First-principles data

orthorhombic Au3Hf (#59), averaged over crystal orientations, single-crystalline, specularity p = 0, a axis shorter than b / r²SCAN + a Boltzmann size-effect model (remark: not checked against measurements; its bulk resistivity comes from a calculation that missed its lab check) / square-wire resistivity at 295 K and 5 nm linewidth 55.7 μΩ cm / square-wire resistivity at 295 K and 10 nm linewidth 39.2 μΩ cm / square-wire resistivity at 295 K and 20 nm linewidth 31.0 μΩ cm / square-wire resistivity at 295 K and 50 nm linewidth 26.3 μΩ cm
orthorhombic In4NiCa (#63), (011) single crystal, transport along [100], fully diffuse surface scattering (p = 0) / r²SCAN + a Boltzmann size-effect model (remark: not checked against measurements; its bulk resistivity comes from a calculation that missed its lab check) / square-wire resistivity at 295 K and 5 nm linewidth 31.7 μΩ cm / square-wire resistivity at 295 K and 10 nm linewidth 20.5 μΩ cm / square-wire resistivity at 295 K and 20 nm linewidth 14.9 μΩ cm